Simulation summary

According to r²SCAN, gallium diffusing interstitially in hafnium nitride (space group Fm3̄m) has a Bader charge of Ga in the lowest-energy configuration of -1.02 e, a local magnetic moment on Ga in the most stable configuration of 0 Bohr magnetons, a ΔV_rel (ground state) of 24.2 Å3 and a shortest Ga-N distance in the lowest-energy state of 1.84 Å.
According to HSE, Si on Al's site next to Si on Al's site in alpha-Al2O3 (space group R-3c) (in its lowest form at each charge) (remark: not checked against measurements) has a change in defect formation energy at -1.5% volumetric strain under hydrostatic deformation, charge state -2, Fermi level at the VBM of 516 meV, a change in defect formation energy at +1.5% volumetric strain under hydrostatic deformation, charge state -2, Fermi level at the VBM of -517 meV, a change in defect formation energy at -2% biaxial strain in the (001) plane for charge state -2, with the Fermi level at the VBM of 1028 meV, a change in defect formation energy at +2% biaxial strain in the (001) plane for charge state -2, with the Fermi level at the VBM of -1497 meV, a change in defect formation energy at -1% strain under uniaxial stress along [100] for charge state -2, most favorable orientation, Fermi level at the VBM of 175 meV and a change in defect formation energy at +1% strain under uniaxial stress along [100] for charge state -2, most favorable orientation, Fermi level at the VBM of -267 meV.
At the RPBE on r2SCAN+rVV10 geometries level, a shorted metal-ferroelectric-metal structure of Pca2_1 HfO₂(001) with Ti-terminated TiN(111) as top and bottom electrodes (8 cation planes thick, rock-salt TiN strained to fit the film, abrupt single-domain model, polarization counted from cubic fluorite, with 1/2 O removed for each outermost cation at its top interface, polarized away from the top interface) (remark: not checked against measurements) shows a top-contact Schottky barrier for electrons minus that of the stoichiometric contact of 0.08 eV.
At the r²SCAN level, wurtzite CdS (P63mc) with In on 1.39% of the Cd sites (2.8×10²⁰ cm⁻³) (periodic array of neutral dopants, at the undoped r2SCAN+rVV10 lattice, no spin-orbit coupling) (remark: not checked against measurements) shows a Fermi energy measured from the bottom of the conduction band in the dopant-free host with as many added electrons and a uniform neutralizing background of 0.680 eV.
According to collision-limit rate theory on r2SCAN-D4//ωB97X-D3(BJ), gas-phase CoCl₂ + (CH₃)₂NNH₂ ⟶ Co(CH₃N(CH₃)NH)Cl + HCl (remark: the same calculation in ωB97M-V missed its lab check on rates; no saddle was found, and the real rate may be far lower; the pair may be trapped as a complex) has a base-10 logarithm of an upper limit to the limiting high-pressure rate constant k∞ in cm³ molecule⁻¹ s⁻¹ at 100 °C of -16.0, a base-10 logarithm of an upper limit to the limiting high-pressure rate constant k∞ in cm³ molecule⁻¹ s⁻¹ at 200 °C of -14.5, a base-10 logarithm of an upper limit to the limiting high-pressure rate constant k∞ in cm³ molecule⁻¹ s⁻¹ at 300 °C of -13.6 and a base-10 logarithm of an upper limit to the limiting high-pressure rate constant k∞ in cm³ molecule⁻¹ s⁻¹ at 400 °C of -12.9.
According to rev-vdW-DF2, the band of the symmetric Ru-C stretch of CH3 bonded to three Ru (one mode per cell) at the reacting site after the step SiMe3* → SiMe2* + Me* (earlier: SiMe3(NMe2) dissociates at its bond to NMe2) on bare Ru(0001) surface (A_cell = 1.0 nm²) (remark: not checked against measurements; the product may have lower forms) has an IR intensity per cell with the field normal to the surface of 0.1 km/mol.
At the LAK on r2SCAN geometries level, an O atom (bonded to 2 Ga and 1 Zn; 2.67 Å from the defect) at an O vacancy holding two H (charge +2; as one H on metal and a hydroxyl; the missing O was bonded to 2 Ga and 1 Zn; nearest metals Ga at 1.8 Å, Ga at 1.9 Å, Zn at 3.2 Å, Ga at 3.4 Å and Ga at 3.5 Å) in amorphous Ga-Zn-O with Ga:Zn = 2:1 (remark: such values missed their lab check; a learned potential made the glass) shows a C_Q(¹⁷O) of 4.62 MHz.
According to harmonic transition-state theory on rev-vdW-DF2, the reaction Al(CH3CH(CH2)CH3)2(hfac)* → Al(CH3CH(CH2)CH3)2* + hfac* on Al/Cu-terminated η2-CuAl(001) (axes b < c < a) (hfac: hexafluoroacetylacetonate) (remark: this method missed its lab check on barriers; only an estimate, as no saddle converged) has a lg(k_fwd/s⁻¹) at 200 °C of 0.7, a lg(k_fwd/s⁻¹) at 300 °C of 3.0, a lg(k_fwd/s⁻¹) at 400 °C of 4.6, a log₁₀(k_−1/s⁻¹), reverse step, per site with θ = 1 for each reacting adsorbate, T = 300 °C of 7.7 and a log10 of the reactive sticking coefficient at 300 °C of 0.0.
At the LAK on r2SCAN geometries level, Zn₂SnO₄ (P₄₁₂₂), with 12.5% of Zn replaced by Sb (3.1 × 10^21 cm^-3) (dopants: neutral and periodic, site neighbors: 4 O, lattice: undoped r2SCAN, site symmetry: 2, SOC: off) (remark: not checked against measurements; its carriers are neither clearly free nor bound; the conduction band edge is ill-defined) shows a doping-induced shift of the lowest level of the split conduction band edge of -2.060 eV, a spectral weight of the lowest sublevel of the split CBM of 39 %, a shift with doping of the next-to-lowest level of the split conduction band minimum (CBM) of 0.741 eV and a spectral weight of the first excited sublevel of the split conduction band minimum (CBM) of 52 %.
At the LAK on r2SCAN geometries level, an O atom (bonded to 1 Ga and 2 Zn at 1.84 to 1.92 Å) in a-InGaZnO (In:Ga:Zn = 1:2:1) (defect-free quenched configuration #8) (remark: such values missed their lab check; a learned potential made the glass) shows a C_Q(¹⁷O) of 4.38 MHz.
According to r²SCAN, Se on S's site next to interstitial H in 2H-MoS2 (space group P63/mmc) (2H polytype, at the measured lattice, charge 0, C1 symmetry, local vibrational mode: the 2nd highest of 3, a bend or wag of H across its bond to S) has a harmonic vibrational frequency of 635 cm^-1 and a harmonic vibrational wavenumber after ³²S → ³⁴S substitution of one S atom 1.40 Å from the H of the defect of 634 cm^-1.
At the optB88-vdW//rev-vdW-DF2 level, the dissociation of adsorbed Si₂H₆ into adsorbed SiH₃SiH₂ and H on CO-precovered Co/Si-terminated CoSi(100) (3.4 CO/nm²) (lateral cell area: 1.17 nm²) (remark: the same calculation in rev-vdW-DF2 missed its lab check on clean surfaces' barriers; it may split as it lands; no saddle was found on the path) shows a top of the proposed energy profile, referenced to the adsorbed reactant of 0.04 eV.